Relaxed structures from a DFT study of these cases, among others:
- the reaction 1/2 H2(g) → H(surface) on a rearranged form of bare C54-TiSi2(001), after adsorbing 0.6 H per nm²
- the reaction H(g) → H(surface) on a rearranged form of bare C54-TiSi2(001), after adsorbing 0.6 H per nm²
- the removal of one surface atom as Ti(g) on a rearranged form of bare C54-TiSi2(001), after adsorbing 0.6 H per nm²
- the reaction 1/2 H2(g) → H(surface) on a rearranged form of bare C54-TiSi2(001), after adsorbing 3.8 H per nm²
- the reaction H(g) → H(surface) on a rearranged form of bare C54-TiSi2(001), after adsorbing 3.8 H per nm²
- the removal of one surface atom as Ti(g) on a rearranged form of bare C54-TiSi2(001), after adsorbing 3.8 H per nm²
- the removal of one surface atom as SiH4(g) on a rearranged form of bare C54-TiSi2(001), after adsorbing 3.8 H per nm²
- the reaction 1/2 H2(g) → H(surface) on a rearranged form of bare C54-TiSi2(001), after adsorbing 5.1 H per nm²

They can include metastable forms and reference structures, such as a clean host or a free molecule. Learned potentials proposed many of the starting structures, and made any amorphous part.

The surface at one coverage (HSi64Ti32), relaxed in r2SCAN+rVV10 with the first 48 atoms held:
97
Lattice="12.5473 0 0 -1.763 12.492 0 0 0 26" pbc="T T F"
Si 4.962 0.254 2
Ti 2.242 0.781 2
Si 12.07 1.307 2
Si 9.447 1.816 2
Ti 6.727 2.342 2
Si 4.008 2.869 2
Si 1.384 3.377 2
Ti 11.212 3.904 2
Si 8.493 4.43 2
Si 5.869 4.939 2
Ti 3.15 5.465 2
Si 0.43 5.992 2
Si 10.354 6.5 2
Ti 7.634 7.027 2
Si 4.915 7.553 2
Si 2.292 8.062 2
Ti -0.428 8.588 2
Si 9.4 9.115 2
Si 6.776 9.623 2
Ti 4.057 10.15 2
Si 1.338 10.676 2
Si -1.286 11.184 2
Ti 8.542 11.711 2
Si 5.822 12.238 2
Ti 0 0 4.127
Si 9.828 0.527 4.127
Si 7.204 1.035 4.127
Ti 4.485 1.562 4.127
Si 1.765 2.088 4.127
Si 11.689 2.596 4.127
Ti 8.97 3.123 4.127
Si 6.25 3.65 4.127
Si 3.627 4.158 4.127
Ti 0.907 4.684 4.127
Si 10.735 5.211 4.127
Si 8.112 5.719 4.127
Ti 5.392 6.246 4.127
Si 2.673 6.773 4.127
Si 0.049 7.281 4.127
Ti 9.877 7.808 4.127
Si 7.158 8.334 4.127
Si 4.534 8.842 4.127
Ti 1.815 9.369 4.127
Si -0.905 9.896 4.127
Si 9.019 10.404 4.127
Ti 6.299 10.931 4.127
Si 3.58 11.457 4.127
Si 0.956 11.965 4.127
Si 8.088 1.976 6.215
Si 1.816 5.712 6.239
Ti 11.653 6.254 6.234
Si 0.865 8.37 6.241
Si 7.158 11.992 6.175
Ti 6.169 0.045 6.261
Si 3.406 0.478 6.316
Si 0.988 1.173 6.28
Ti 10.83 1.547 6.292
Si 5.489 2.613 6.293
Ti 2.796 3.108 6.316
Si 9.953 4.081 6.292
Si 4.506 5.222 6.267
Si 8.925 6.79 6.279
Si 6.337 7.289 6.286
Ti 3.604 7.818 6.258
Si 10.782 8.833 6.303
Si 5.346 9.977 6.322
Si 2.726 10.396 6.285
Si 9.751 11.442 6.293
Si 0.095 3.536 6.402
Ti 7.225 4.638 6.383
Ti 8.078 9.405 6.353
Ti -0.065 10.99 6.364
Si 12.479 0.128 8.187
Si 4.249 1.644 8.228
Si 9.267 2.612 8.259
Si 2.27 4.619 8.34
Si -0.22 5.044 8.322
Ti 1.384 7.048 8.326
Ti 8.184 12.357 8.33
Ti 6.832 1.667 8.381
Ti 5.008 4.031 8.43
Ti 9.527 5.45 8.362
Si 6.748 6.146 8.447
Si 4.058 6.453 8.355
Si 11.241 7.556 8.389
Si 3.032 9.079 8.392
Si 0.466 9.442 8.412
Si 5.541 11.414 8.374
Si 8.61 7.918 8.463
Ti 5.735 8.617 8.45
Ti 10.325 10.101 8.467
Ti 2.502 11.648 8.474
Si 7.793 9.992 9.127
Si 7.5 4.046 9.203
Si 0.045 11.583 9.186
H 11.194 4.504 9.252
Si 4.246 10.234 9.982

The surface at one coverage (H6Si64Ti32), relaxed in r2SCAN+rVV10 with the first 48 atoms held:
102
Lattice="12.5473 0 0 -1.763 12.492 0 0 0 26" pbc="T T F"
Si 4.962 0.254 2
Ti 2.242 0.781 2
Si 12.07 1.307 2
Si 9.447 1.816 2
Ti 6.727 2.342 2
Si 4.008 2.869 2
Si 1.384 3.377 2
Ti 11.212 3.904 2
Si 8.493 4.43 2
Si 5.869 4.939 2
Ti 3.15 5.465 2
Si 0.43 5.992 2
Si 10.354 6.5 2
Ti 7.634 7.027 2
Si 4.915 7.553 2
Si 2.292 8.062 2
Ti -0.428 8.588 2
Si 9.4 9.115 2
Si 6.776 9.623 2
Ti 4.057 10.15 2
Si 1.338 10.676 2
Si -1.286 11.184 2
Ti 8.542 11.711 2
Si 5.822 12.238 2
Ti 0 0 4.127
Si 9.828 0.527 4.127
Si 7.204 1.035 4.127
Ti 4.485 1.562 4.127
Si 1.765 2.088 4.127
Si 11.689 2.596 4.127
Ti 8.97 3.123 4.127
Si 6.25 3.65 4.127
Si 3.627 4.158 4.127
Ti 0.907 4.684 4.127
Si 10.735 5.211 4.127
Si 8.112 5.719 4.127
Ti 5.392 6.246 4.127
Si 2.673 6.773 4.127
Si 0.049 7.281 4.127
Ti 9.877 7.808 4.127
Si 7.158 8.334 4.127
Si 4.534 8.842 4.127
Ti 1.815 9.369 4.127
Si -0.905 9.896 4.127
Si 9.019 10.404 4.127
Ti 6.299 10.931 4.127
Si 3.58 11.457 4.127
Si 0.956 11.965 4.127
Si 7.186 11.999 6.148
Si 8.08 1.956 6.207
Si 10.014 4.154 6.24
Ti 11.655 6.265 6.238
Si 0.842 8.359 6.233
Ti 6.184 0.031 6.307
Si 3.352 0.462 6.265
Si 0.949 1.186 6.295
Ti 10.803 1.575 6.28
Si 5.555 2.632 6.258
Ti 2.822 3.096 6.346
Si 4.526 5.217 6.256
Si 1.827 5.694 6.256
Si 8.929 6.798 6.268
Si 6.327 7.277 6.263
Ti 3.594 7.818 6.298
Si 10.777 8.831 6.305
Ti 8.053 9.405 6.343
Si 5.302 9.927 6.287
Si 2.702 10.411 6.31
Si 9.729 11.446 6.277
Si 0.103 3.536 6.409
Ti 7.268 4.623 6.388
Ti -0.098 11 6.352
Si 4.33 1.553 8.112
Si 12.392 0.154 8.171
Si 9.277 2.866 8.152
Si -0.206 5.025 8.316
Si 4.136 6.401 8.346
Si 0.414 9.465 8.344
Si 5.744 11.256 8.271
Ti 8.067 12.471 8.349
Ti 6.928 1.706 8.437
Ti 5.015 3.978 8.4
Si 2.286 4.62 8.38
Ti 9.555 5.501 8.361
Si 6.774 6.16 8.425
Ti 1.368 7.041 8.35
Si 11.227 7.568 8.404
Si 8.605 7.949 8.441
Ti 5.75 8.569 8.397
Ti 10.25 10.113 8.443
Si 2.988 8.973 8.504
Ti 2.196 11.597 8.464
Si 7.771 10.037 9.127
Si 7.524 4.097 9.237
H 11.177 4.518 9.233
H 8.374 0.8 9.322
H 5.338 2.349 9.339
Si -0.179 11.481 9.277
H 3.726 0.755 9.36
H 2.462 7.919 9.657
Si 4.157 10.474 9.811
H 4.501 9.979 11.178

The surface at one coverage (H8Si64Ti32), relaxed in r2SCAN+rVV10 with the first 48 atoms held:
104
Lattice="12.5473 0 0 -1.763 12.492 0 0 0 26" pbc="T T F"
Si 4.962 0.254 2
Ti 2.242 0.781 2
Si 12.07 1.307 2
Si 9.447 1.816 2
Ti 6.727 2.342 2
Si 4.008 2.869 2
Si 1.384 3.377 2
Ti 11.212 3.904 2
Si 8.493 4.43 2
Si 5.869 4.939 2
Ti 3.15 5.465 2
Si 0.43 5.992 2
Si 10.354 6.5 2
Ti 7.634 7.027 2
Si 4.915 7.553 2
Si 2.292 8.062 2
Ti -0.428 8.588 2
Si 9.4 9.115 2
Si 6.776 9.623 2
Ti 4.057 10.15 2
Si 1.338 10.676 2
Si -1.286 11.184 2
Ti 8.542 11.711 2
Si 5.822 12.238 2
Ti 0 0 4.127
Si 9.828 0.527 4.127
Si 7.204 1.035 4.127
Ti 4.485 1.562 4.127
Si 1.765 2.088 4.127
Si 11.689 2.596 4.127
Ti 8.97 3.123 4.127
Si 6.25 3.65 4.127
Si 3.627 4.158 4.127
Ti 0.907 4.684 4.127
Si 10.735 5.211 4.127
Si 8.112 5.719 4.127
Ti 5.392 6.246 4.127
Si 2.673 6.773 4.127
Si 0.049 7.281 4.127
Ti 9.877 7.808 4.127
Si 7.158 8.334 4.127
Si 4.534 8.842 4.127
Ti 1.815 9.369 4.127
Si -0.905 9.896 4.127
Si 9.019 10.404 4.127
Ti 6.299 10.931 4.127
Si 3.58 11.457 4.127
Si 0.956 11.965 4.127
Si 7.23 11.93 6.129
Si -0.043 3.581 6.208
Si 1.849 5.703 6.237
Si 0.843 8.353 6.245
Ti 6.231 0.032 6.315
Si 3.358 0.475 6.336
Si 0.897 1.186 6.301
Ti 10.794 1.598 6.254
Si 8.108 1.948 6.264
Si 5.492 2.6 6.308
Si 10.02 4.182 6.321
Si 4.501 5.229 6.259
Si 8.921 6.817 6.268
Si 6.308 7.294 6.266
Ti 3.588 7.823 6.262
Si 10.756 8.864 6.26
Ti 8.063 9.384 6.267
Si 5.31 9.928 6.303
Si 2.698 10.399 6.307
Ti -0.07 10.966 6.322
Si 9.773 11.463 6.251
Ti 2.751 3.119 6.377
Ti 7.255 4.598 6.42
Ti -0.876 6.212 6.398
H 1.753 3.272 7.986
Si 12.123 0.33 8.179
Si 4.276 1.59 8.233
Si 9.194 2.983 8.232
Ti 9.348 0.344 8.324
Si 4.115 6.479 8.288
Si 0.492 9.491 8.332
Ti 9.412 5.615 8.425
Si 6.698 6.182 8.429
Ti 1.306 6.92 8.354
Si 11.105 7.789 8.365
Si 8.434 8.055 8.43
Ti 5.714 8.604 8.432
Ti 10.204 10.209 8.401
Si 5.348 11.268 8.376
Ti 6.847 1.787 8.462
Ti 4.957 4.016 8.481
Si 2.476 4.648 8.476
Si 2.972 8.908 8.541
Ti 2.329 11.537 8.539
Si -0.507 5.117 8.761
Si 7.642 10.251 8.85
Si -0.195 11.742 9.049
H -0.209 3.722 9.226
Si 7.397 4.158 9.33
H 8.041 0.837 9.553
H 3.335 3.953 9.641
H 2.374 7.828 9.636
H 10.728 5.251 9.686
H 0.226 6.123 9.777
H -1.101 10.767 9.924
Si 4.133 10.187 10.052

The surface at one coverage (H12Si64Ti32), relaxed in r2SCAN+rVV10 with the first 48 atoms held:
108
Lattice="12.5473 0 0 -1.763 12.492 0 0 0 26" pbc="T T F"
Si 4.962 0.254 2
Ti 2.242 0.781 2
Si 12.07 1.307 2
Si 9.447 1.816 2
Ti 6.727 2.342 2
Si 4.008 2.869 2
Si 1.384 3.377 2
Ti 11.212 3.904 2
Si 8.493 4.43 2
Si 5.869 4.939 2
Ti 3.15 5.465 2
Si 0.43 5.992 2
Si 10.354 6.5 2
Ti 7.634 7.027 2
Si 4.915 7.553 2
Si 2.292 8.062 2
Ti -0.428 8.588 2
Si 9.4 9.115 2
Si 6.776 9.623 2
Ti 4.057 10.15 2
Si 1.338 10.676 2
Si -1.286 11.184 2
Ti 8.542 11.711 2
Si 5.822 12.238 2
Ti 0 0 4.127
Si 9.828 0.527 4.127
Si 7.204 1.035 4.127
Ti 4.485 1.562 4.127
Si 1.765 2.088 4.127
Si 11.689 2.596 4.127
Ti 8.97 3.123 4.127
Si 6.25 3.65 4.127
Si 3.627 4.158 4.127
Ti 0.907 4.684 4.127
Si 10.735 5.211 4.127
Si 8.112 5.719 4.127
Ti 5.392 6.246 4.127
Si 2.673 6.773 4.127
Si 0.049 7.281 4.127
Ti 9.877 7.808 4.127
Si 7.158 8.334 4.127
Si 4.534 8.842 4.127
Ti 1.815 9.369 4.127
Si -0.905 9.896 4.127
Si 9.019 10.404 4.127
Ti 6.299 10.931 4.127
Si 3.58 11.457 4.127
Si 0.956 11.965 4.127
Si 3.552 0.523 6.243
Ti 10.758 1.562 6.221
Si 5.418 2.6 6.243
Si 8.944 6.769 6.243
Ti 3.603 7.808 6.221
Si 10.81 8.846 6.243
Si 0.928 1.058 6.254
Si 8.042 2.065 6.255
Ti 2.711 3.148 6.313
Si -0.002 3.658 6.285
Si 9.929 4.107 6.325
Ti 7.181 4.685 6.336
Si 4.433 5.262 6.325
Si 1.816 5.71 6.286
Ti 11.651 6.221 6.313
Si 6.32 7.304 6.254
Si 0.887 8.311 6.254
Ti 8.103 9.394 6.313
Si 5.39 9.904 6.285
Si 2.774 10.353 6.325
Ti 0.026 10.931 6.336
Si 9.825 11.508 6.325
Si 7.208 11.957 6.286
Ti 4.496 12.467 6.313
Si 5.756 1.413 8.323
Si 3.214 1.71 8.323
Si 11.148 7.658 8.323
Si 8.606 7.957 8.323
Si 11.172 0.428 8.44
Ti 8.492 0.77 8.4
Ti 0.478 2.353 8.4
Si 10.345 2.694 8.44
Si 7.85 3.347 8.423
Ti 5.012 3.855 8.431
Ti 9.35 5.515 8.431
Si 6.511 6.022 8.423
Si 4.017 6.675 8.44
Ti 1.337 7.017 8.4
Ti 5.87 8.598 8.4
Si 3.19 8.94 8.44
Si 0.695 9.593 8.423
Ti 10.404 10.101 8.431
Ti 2.195 11.76 8.431
Si -0.644 12.268 8.423
Si 2.494 4.471 8.512
Si -0.679 4.897 8.512
Si 7.886 10.717 8.512
Si 4.713 11.143 8.512
H 1.45 3.691 9.471
H 0.365 5.678 9.471
H 6.842 9.937 9.471
H 5.757 11.924 9.471
H 8.348 4.376 9.622
H 6.016 4.992 9.621
H 1.192 10.623 9.621
H -1.14 11.238 9.622
H 3.597 4.022 9.663
H 10.766 5.347 9.663
H 8.989 10.268 9.663
H 3.61 11.593 9.663

The surface at one coverage (H12Si64Ti32), relaxed in r2SCAN+rVV10 with the first 48 atoms held:
108
Lattice="12.5473 0 0 -1.763 12.492 0 0 0 26" pbc="T T F"
Si 4.962 0.254 2
Ti 2.242 0.781 2
Si 12.07 1.307 2
Si 9.447 1.816 2
Ti 6.727 2.342 2
Si 4.008 2.869 2
Si 1.384 3.377 2
Ti 11.212 3.904 2
Si 8.493 4.43 2
Si 5.869 4.939 2
Ti 3.15 5.465 2
Si 0.43 5.992 2
Si 10.354 6.5 2
Ti 7.634 7.027 2
Si 4.915 7.553 2
Si 2.292 8.062 2
Ti -0.428 8.588 2
Si 9.4 9.115 2
Si 6.776 9.623 2
Ti 4.057 10.15 2
Si 1.338 10.676 2
Si -1.286 11.184 2
Ti 8.542 11.711 2
Si 5.822 12.238 2
Ti 0 0 4.127
Si 9.828 0.527 4.127
Si 7.204 1.035 4.127
Ti 4.485 1.562 4.127
Si 1.765 2.088 4.127
Si 11.689 2.596 4.127
Ti 8.97 3.123 4.127
Si 6.25 3.65 4.127
Si 3.627 4.158 4.127
Ti 0.907 4.684 4.127
Si 10.735 5.211 4.127
Si 8.112 5.719 4.127
Ti 5.392 6.246 4.127
Si 2.673 6.773 4.127
Si 0.049 7.281 4.127
Ti 9.877 7.808 4.127
Si 7.158 8.334 4.127
Si 4.534 8.842 4.127
Ti 1.815 9.369 4.127
Si -0.905 9.896 4.127
Si 9.019 10.404 4.127
Ti 6.299 10.931 4.127
Si 3.58 11.457 4.127
Si 0.956 11.965 4.127
Ti 6.212 0.061 6.183
Ti 2.617 3.202 6.217
Si 3.561 0.594 6.289
Si 0.94 1.043 6.287
Si 8.033 2.006 6.319
Si 5.348 2.628 6.289
Si -0.022 3.663 6.307
Si 9.898 4.186 6.286
Ti 7.207 4.632 6.335
Si 4.465 5.147 6.294
Si 1.818 5.762 6.313
Ti 11.578 6.333 6.263
Si 8.922 6.759 6.278
Si 6.322 7.308 6.271
Ti 3.668 7.8 6.336
Si 0.861 8.287 6.296
Si 10.786 8.92 6.291
Ti 8.041 9.417 6.266
Si 5.361 9.959 6.28
Si 2.758 10.437 6.314
Ti 0.088 10.911 6.33
Si 9.842 11.39 6.289
Si 7.184 12.012 6.256
Ti 10.772 1.495 6.353
Si 3.795 2.167 8.223
H 11.603 6.311 8.15
H 7.885 9.565 8.191
Si 5.649 11.674 8.164
Si 10.947 3.335 8.323
Si 7.294 6.447 8.308
Si 1.839 0.096 8.389
Ti 0.914 2.566 8.399
Si 5.546 4.374 8.403
Ti 9.765 5.7 8.406
Si 1.904 7.384 8.351
Ti -0.613 8.225 8.441
Ti 6.079 8.794 8.361
Si 3.546 9.438 8.411
Si 10.888 10.605 8.362
Ti 8.381 11.469 8.417
Ti 2.687 12.034 8.43
Si 9.136 1.409 8.467
Ti 6.465 1.864 8.478
Ti 2.991 4.981 8.45
Si 11.644 0.911 8.908
Si 7.97 3.931 8.904
Si 4.373 7.031 8.888
Si 0.886 10.254 8.898
H 10.183 7.539 9.021
H 1.542 4.11 9.349
H 5.673 0.509 9.634
Si 6.491 10.743 10.196
H 10.125 5.671 10.275
H -0.523 7.815 10.295
H 6.368 9.21 10.327
H 8.005 11.013 10.367
Si 10.717 7.054 10.713
H 9.678 7.962 11.25
H 5.839 11.302 11.397
H 11.392 6.45 11.905

The surface at one coverage (H18Si64Ti32), relaxed in r2SCAN+rVV10 with the first 48 atoms held:
114
Lattice="12.5473 0 0 -1.763 12.492 0 0 0 26" pbc="T T F"
Si 4.962 0.254 2
Ti 2.242 0.781 2
Si 12.07 1.307 2
Si 9.447 1.816 2
Ti 6.727 2.342 2
Si 4.008 2.869 2
Si 1.384 3.377 2
Ti 11.212 3.904 2
Si 8.493 4.43 2
Si 5.869 4.939 2
Ti 3.15 5.465 2
Si 0.43 5.992 2
Si 10.354 6.5 2
Ti 7.634 7.027 2
Si 4.915 7.553 2
Si 2.292 8.062 2
Ti -0.428 8.588 2
Si 9.4 9.115 2
Si 6.776 9.623 2
Ti 4.057 10.15 2
Si 1.338 10.676 2
Si -1.286 11.184 2
Ti 8.542 11.711 2
Si 5.822 12.238 2
Ti 0 0 4.127
Si 9.828 0.527 4.127
Si 7.204 1.035 4.127
Ti 4.485 1.562 4.127
Si 1.765 2.088 4.127
Si 11.689 2.596 4.127
Ti 8.97 3.123 4.127
Si 6.25 3.65 4.127
Si 3.627 4.158 4.127
Ti 0.907 4.684 4.127
Si 10.735 5.211 4.127
Si 8.112 5.719 4.127
Ti 5.392 6.246 4.127
Si 2.673 6.773 4.127
Si 0.049 7.281 4.127
Ti 9.877 7.808 4.127
Si 7.158 8.334 4.127
Si 4.534 8.842 4.127
Ti 1.815 9.369 4.127
Si -0.905 9.896 4.127
Si 9.019 10.404 4.127
Ti 6.299 10.931 4.127
Si 3.58 11.457 4.127
Si 0.956 11.965 4.127
Si 3.585 0.479 6.234
Si 0.941 1.004 6.195
Si 5.401 2.603 6.231
Si 9.809 4.207 6.242
Si 4.454 5.194 6.245
Si 9.824 11.488 6.19
Ti 6.273 0.005 6.278
Ti 10.743 1.558 6.335
Si 8.027 2.126 6.295
Ti 2.721 3.1 6.282
Si 0.096 3.591 6.287
Ti 7.175 4.701 6.301
Si 1.799 5.664 6.264
Ti -0.872 6.244 6.34
Si 8.948 6.82 6.281
Si 6.329 7.271 6.33
Ti 3.606 7.815 6.318
Si 1.001 8.3 6.251
Si 10.726 8.897 6.256
Ti 8.071 9.384 6.257
Si 5.356 9.91 6.272
Si 2.786 10.371 6.283
Ti 0.038 10.907 6.344
Si 7.215 11.974 6.278
Si 11.155 3.759 8.13
Si -0.376 8.672 8.12
Si 5.675 1.427 8.306
Si 3.12 1.608 8.275
Si 4.032 6.316 8.314
Si 8.858 8.268 8.338
Ti 8.393 0.794 8.369
Ti 0.473 1.988 8.381
Ti 4.82 3.817 8.385
Ti 9.236 5.516 8.4
Ti 1.477 6.906 8.388
Ti 5.908 8.695 8.447
Ti 10.374 10.487 8.362
Si 7.754 10.759 8.352
Si 4.909 11.213 8.441
Ti 2.401 11.684 8.381
Si 7.572 3.372 8.492
Si 2.217 4.356 8.503
Si 6.399 5.858 8.463
Si 3.225 8.944 8.648
Si 10.904 0.453 8.669
Si -0.1 11.996 8.728
Si 11.645 6.197 8.817
H 8.439 2.307 9.359
H 1.138 3.559 9.375
H 9.801 9.026 9.41
H 2.466 10.11 9.411
H 6.962 9.979 9.528
H 5.811 12.043 9.498
H 3.35 3.889 9.618
H 8.363 4.289 9.573
H 2.257 8.064 9.62
H 3.774 11.641 9.626
H 9.718 0.868 9.69
H 11.78 1.379 9.713
H 4.412 8.688 9.73
H -0.991 11.024 9.738
H 0.318 6.1 9.808
H 1.071 11.585 9.756
H 10.461 6.248 9.852
Si 7.565 7.185 9.877
H 7.806 7.079 11.339

The surface at one coverage (H18Si64Ti32), relaxed in r2SCAN+rVV10 with the first 48 atoms held:
114
Lattice="12.5473 0 0 -1.763 12.492 0 0 0 26" pbc="T T F"
Si 4.962 0.254 2
Ti 2.242 0.781 2
Si 12.07 1.307 2
Si 9.447 1.816 2
Ti 6.727 2.342 2
Si 4.008 2.869 2
Si 1.384 3.377 2
Ti 11.212 3.904 2
Si 8.493 4.43 2
Si 5.869 4.939 2
Ti 3.15 5.465 2
Si 0.43 5.992 2
Si 10.354 6.5 2
Ti 7.634 7.027 2
Si 4.915 7.553 2
Si 2.292 8.062 2
Ti -0.428 8.588 2
Si 9.4 9.115 2
Si 6.776 9.623 2
Ti 4.057 10.15 2
Si 1.338 10.676 2
Si -1.286 11.184 2
Ti 8.542 11.711 2
Si 5.822 12.238 2
Ti 0 0 4.127
Si 9.828 0.527 4.127
Si 7.204 1.035 4.127
Ti 4.485 1.562 4.127
Si 1.765 2.088 4.127
Si 11.689 2.596 4.127
Ti 8.97 3.123 4.127
Si 6.25 3.65 4.127
Si 3.627 4.158 4.127
Ti 0.907 4.684 4.127
Si 10.735 5.211 4.127
Si 8.112 5.719 4.127
Ti 5.392 6.246 4.127
Si 2.673 6.773 4.127
Si 0.049 7.281 4.127
Ti 9.877 7.808 4.127
Si 7.158 8.334 4.127
Si 4.534 8.842 4.127
Ti 1.815 9.369 4.127
Si -0.905 9.896 4.127
Si 9.019 10.404 4.127
Ti 6.299 10.931 4.127
Si 3.58 11.457 4.127
Si 0.956 11.965 4.127
Ti 2.628 3.189 6.208
Si 5.409 9.881 6.245
Si 7.238 11.933 6.246
Ti 6.258 0.025 6.299
Si 3.56 0.588 6.259
Si 0.924 1.037 6.288
Ti 10.789 1.532 6.337
Si 7.973 2.119 6.269
Si 5.326 2.636 6.267
Si 0.015 3.647 6.268
Si 9.847 4.186 6.283
Ti 7.179 4.637 6.323
Si 4.479 5.143 6.302
Si 1.848 5.69 6.264
Ti 11.612 6.307 6.298
Si 8.933 6.768 6.268
Si 6.325 7.302 6.287
Ti 3.642 7.786 6.335
Si 0.853 8.369 6.286
Si 10.784 8.894 6.275
Ti 8.043 9.415 6.255
Si 2.692 10.459 6.266
Ti 0.069 10.933 6.32
Si 9.849 11.391 6.296
H 6.048 0.195 8.194
Si 8.82 0.987 8.158
Si 3.77 2.157 8.189
Si 11.059 3.486 8.209
H 11.58 6.323 8.175
Si 1.733 7.206 8.181
H 8.063 9.377 8.159
Si 3.873 9.797 8.186
Si 1.709 0.058 8.404
Ti 6.437 2.064 8.45
Ti 0.883 2.542 8.385
Si 5.569 4.527 8.447
Ti 2.996 4.981 8.431
Ti 9.75 5.739 8.403
Si 7.248 6.4 8.363
Ti -0.655 8.22 8.442
Ti 6.201 8.818 8.396
Si 10.888 10.607 8.39
Ti 8.352 11.302 8.432
Ti 2.502 12.023 8.411
Si 11.672 0.773 8.821
Si 4.503 6.98 8.816
Si 8.001 3.991 8.863
Si 0.818 10.21 8.863
H 10.143 7.568 9.029
H 6.607 10.64 9.003
H 1.546 4.088 9.319
H 6.372 1.864 10.317
H 10.111 5.685 10.276
H -0.539 7.789 10.294
H 6.522 8.79 10.274
H 8.416 10.941 10.302
H 2.587 12.114 10.284
Si 5.174 0.907 10.708
Si 10.704 7.051 10.739
Si 7.106 10.18 10.71
H 6.055 11.093 11.204
H 9.675 7.967 11.275
H 4.186 1.778 11.381
H 5.951 0.199 11.763
H 11.381 6.438 11.925
H 7.753 9.598 11.928

The surface at one coverage (H24Si64Ti32), relaxed in r2SCAN+rVV10 with the first 48 atoms held:
120
Lattice="12.5473 0 0 -1.763 12.492 0 0 0 26" pbc="T T F"
Si 4.962 0.254 2
Ti 2.242 0.781 2
Si 12.07 1.307 2
Si 9.447 1.816 2
Ti 6.727 2.342 2
Si 4.008 2.869 2
Si 1.384 3.377 2
Ti 11.212 3.904 2
Si 8.493 4.43 2
Si 5.869 4.939 2
Ti 3.15 5.465 2
Si 0.43 5.992 2
Si 10.354 6.5 2
Ti 7.634 7.027 2
Si 4.915 7.553 2
Si 2.292 8.062 2
Ti -0.428 8.588 2
Si 9.4 9.115 2
Si 6.776 9.623 2
Ti 4.057 10.15 2
Si 1.338 10.676 2
Si -1.286 11.184 2
Ti 8.542 11.711 2
Si 5.822 12.238 2
Ti 0 0 4.127
Si 9.828 0.527 4.127
Si 7.204 1.035 4.127
Ti 4.485 1.562 4.127
Si 1.765 2.088 4.127
Si 11.689 2.596 4.127
Ti 8.97 3.123 4.127
Si 6.25 3.65 4.127
Si 3.627 4.158 4.127
Ti 0.907 4.684 4.127
Si 10.735 5.211 4.127
Si 8.112 5.719 4.127
Ti 5.392 6.246 4.127
Si 2.673 6.773 4.127
Si 0.049 7.281 4.127
Ti 9.877 7.808 4.127
Si 7.158 8.334 4.127
Si 4.534 8.842 4.127
Ti 1.815 9.369 4.127
Si -0.905 9.896 4.127
Si 9.019 10.404 4.127
Ti 6.299 10.931 4.127
Si 3.58 11.457 4.127
Si 0.956 11.965 4.127
Si 3.5 0.508 6.263
Si 0.967 1.046 6.263
Ti 10.759 1.561 6.301
Si 8.004 2.077 6.263
Si 5.471 2.615 6.263
Si -0.078 3.631 6.263
Si 9.936 4.169 6.263
Ti 7.181 4.684 6.301
Si 4.426 5.2 6.263
Si 1.893 5.738 6.263
Si 8.892 6.754 6.263
Si 6.359 7.292 6.263
Ti 3.604 7.807 6.301
Si 0.848 8.323 6.263
Si 10.863 8.861 6.263
Si 5.314 9.877 6.263
Si 2.781 10.415 6.263
Ti 0.026 10.93 6.301
Si 9.818 11.446 6.263
Si 7.285 11.984 6.263
Ti 6.274 0 6.35
Ti 2.696 3.123 6.35
Ti -0.881 6.246 6.35
Ti 8.088 9.369 6.35
Si 4.489 1.56 8.183
Si 0.912 4.683 8.182
Si 9.881 7.806 8.183
Si 6.304 10.929 8.182
Si 11.22 0.222 8.398
Ti 8.596 0.895 8.411
Ti 0.373 2.227 8.41
Si 10.296 2.9 8.398
Si 7.642 3.345 8.398
Ti 5.019 4.018 8.411
Ti 9.342 5.35 8.41
Si 6.718 6.023 8.398
Si 4.065 6.468 8.398
Ti 1.441 7.141 8.411
Ti 5.765 8.473 8.41
Si 3.141 9.146 8.398
Si 0.487 9.591 8.398
Ti 10.411 10.264 8.411
Ti 2.187 11.596 8.41
Si -0.437 12.269 8.398
Si 2.698 3.116 8.91
Si -0.879 6.239 8.909
Si 8.09 9.363 8.909
Si 4.513 12.486 8.91
H 2.604 0.012 9.331
H 6.366 3.111 9.332
H 11.574 3.135 9.331
H 2.788 6.234 9.332
H 7.996 6.258 9.331
H -0.789 9.357 9.332
H 4.418 9.381 9.33
H 8.18 12.481 9.333
H 11.932 1.1 9.572
H 9.584 2.023 9.572
H 8.355 4.223 9.572
H 6.006 5.145 9.573
H 4.777 7.346 9.572
H 2.429 8.268 9.572
H 1.199 10.469 9.572
H -1.149 11.391 9.572
H 7.164 0.881 9.858
H 1.801 2.239 9.86
H 3.587 4.004 9.858
H 10.77 5.362 9.859
H 0.009 7.127 9.858
H 7.193 8.485 9.859
H 8.979 10.25 9.858
H 3.615 11.607 9.859
